Formula; Symmetry; System; Functional; Remark; Result
table salt; Fm-3m; under uniaxial tension along [100], all other stress components relaxed; r2SCAN; past the first instability in r2SCAN; "transverse strain (perpendicular to the load and to [010], at 14.4% tensile strain) -1.7 %; transverse strain (perpendicular to the load and to [010], at 15% tensile strain) -1.7 %; transverse strain (perpendicular to the load and to [010], at 15.6% tensile strain) -1.8 %; transverse strain (perpendicular to the load and to [010], at 16.2% tensile strain) -1.8 %; transverse strain (perpendicular to the load and to [010], at 17.5% tensile strain) -2.0 %; transverse strain (perpendicular to the load and to [010], at 20% tensile strain) -2.1 %"
H-Ge(111) surface with each top Ge atom singly terminated; -; etch step (*Ge)SiF3 + HF(g) → *GeH + SiF4(g) (HF breaking the last Si-Ge back bond), supercell cross-section 1.25 nm²; r²SCAN+rVV10; -; "change in the cell's outward dipole (at the transition state, from the surface before the step) -0.12 e Å; Hirshfeld charge of the reacting Ge atom (at the transition state) 0.01 e; Hirshfeld charge of the reacting Si atom (at the transition state) 0.52 e; Hirshfeld charge of the reacting F atom (at the transition state) -0.13 e; Hirshfeld charge of the reacting H atom (at the transition state) 0.05 e; change in the cell's outward dipole (after the step, with any gaseous product gone, from the surface before the step) 0.27 e Å"
InP(110) slab, initially bare, with Cl surface coverage of 2.7 atoms per square nanometre; -; removal of one surface atom as InCl3(g), 1.47 nm^2 surface supercell; rev-vdW-DF2//r²SCAN+rVV10; "not checked against measurements; a rebuilt layer, which a real surface needn't reach; an upper bound"; removal energy (at the easiest site found, with any ligands taken from the surface) 4.66 eV
amorphous In-Ga mixed oxide with a molar In-to-Ga ratio of 1:2; -; "In atom (bonded to 6 O; to 5 O without the defect; 2.84 Å from the defect) at an O vacancy (charge +2; the missing O was bonded to 3 Ga; nearest metals Ga at 1.9 Å, Ga at 2.2 Å, Ga at 2.6 Å, In at 2.8 Å and Ga at 3.1 Å)"; HSE06 on r²SCAN geometries; "such values missed their lab check, which had only other elements; a learned potential made the glass; includes a lasting rearrangement of the glass"; quadrupole coupling C_Q of ¹¹⁵In 150 MHz
one Si atom on free-standing monolayer h-BN with a four-atom hole (one B and its three neighbours); -; -; HSE06-D3(BJ) on r²SCAN+rVV10 geometries; "r2SCAN+rVV10 missed the one such barrier measured; bonds of the sheet break open; only between two bound sites, not for getting free; leaving the opening costs more; partly strain, at r2SCAN+rVV10's lattice constant"; barrier to pass through the sheet from where it lands 1.63 eV
hydroxylated monoclinic HfO2(001), with 7.6 bridging OH per nm², then modified (OH replaced by Cl: 0.9 per nm²); -; recoil ejection of Cl from the surface, kick along the outward normal to the Cl atom, which has 2 Cl-Hf bonds to the surface and is outermost, 1.06 nm² cell at 0 K; r2SCAN; on a coarse k-mesh that may miss the band edges; calculated band gap of the slab (before the kick) 4.58 eV
amorphous In-Zn mixed oxide with a molar In-to-Zn ratio of 2:1; -; In atom (bonded to 5 O at 2.04 to 2.30 Å), quenched structure 3, no defects; HSE06 on r²SCAN geometries; "such values missed their lab check, which had only other elements; a learned potential made the glass"; quadrupole coupling C_Q of ¹¹⁵In -198 MHz
second intermediate in the aqueous cleavage of the Mo-N bond of MoO2(OH)-NHMoO2OH (a cluster model of the oxidised surface of a nitride of Mo) by H3PO4; -; "3 further explicit waters, etchant at 1 mol/L, a path on which the metal first binds the new group; at this point: with the bond whole and a new group other than water on the metal"; B3LYP-D4/C-PCM; -; Mo-N distance (bond to the leaving group) 2.192 Å
interstitial N at the Σ5 (310)[001] symmetric tilt grain boundary in bcc Mo; -; uniaxial tensile strain along the GB normal at 0 K with fixed transverse dimensions, one nitrogen atom per 0.31 nm² of GB, bicrystal of 52 sites, 5.2 Å wide at its narrowest, 13 Å between GBs, strain measured from the undoped bicrystal's length; r2SCAN; -; "distance between the Mo-N neighbours that the load stretches most (at the highest stress) 2.58 Å; radius of the largest void, to the nearest nucleus (at the highest stress) 2.1 Å; largest lateral slip between neighbouring atoms (at the highest stress) 0.2 Å"
amorphous Ga-Zn mixed oxide with a molar Ga-to-Zn ratio of 1:1; -; "O atom (neighbours Ga at 1.81 Å (which has 4 O), Zn at 1.87 Å (4 O), Zn at 2.07 Å (5 O); 2.63 Å from the defect) at an O vacancy (charge +2; the missing O was bonded to 2 Ga and 2 Zn; nearest metals Ga at 2.2 Å, Zn at 2.4 Å, Zn at 2.5 Å, Ga at 2.6 Å and Ga at 3.2 Å)"; HSE06 on r²SCAN geometries; "such values missed their lab check; a learned potential made the glass"; "quadrupole coupling C_Q of ¹⁷O 5.03 MHz; field-gradient asymmetry η 0.25"
clean GaP(110); -; "etch step (*P)2(*PH)GaCl → the surface without it + GaCl(g) (GaCl leaving; once the site has reacted with 1 HCl), 1.25 nm^2 surface supercell"; RPBE//r²SCAN+rVV10; not checked against measurements; "reaction energy (to the separated products) 1.91 eV; desorption energy of the gaseous product 0.54 eV"
clean (0001) surface of cobalt; -; O atom (bonded to Mo, and to 3 Co of the surface) of intact adsorbed MoOCl4, adsorbed at a surface density of 1.19 × 10¹⁴ per cm²; r²SCAN+rVV10; at best metastable, as a reacted form is lower; "bond length O-Mo 1.92 Å; shortest bond length O-Co (to the surface) 1.97 Å; longest bond length O-Co (to the surface) 2.06 Å; height above the adsorbate-free surface's top heavy atom 1.4 Å"